Q: What does ωB97X-D3(BJ) give for gaseous MoCp(CO)(NO)⁻ (doublet, anion of: carbonyl(cyclopentadienyl)(nitrosyl)molybdenum)?
A: The spin population (Hirshfeld) of coordinated CO is 0.01 and the Hirshfeld spin population on the nitrosyl ligand is -0.12.

Q: What does LDA give for t-phase Hf0.5Zr0.5O2 (space group P42/nmc) with 12.5 cation% La and 12.5 cation% Nb (stress-free, one quasi-random Hf12Zr12La4Nb4O64 cell) (remark: not checked against measurements; the tetragonal cell is distorted, and is tetragonal only on average)?
A: The mean electronic dielectric constant is 5.50.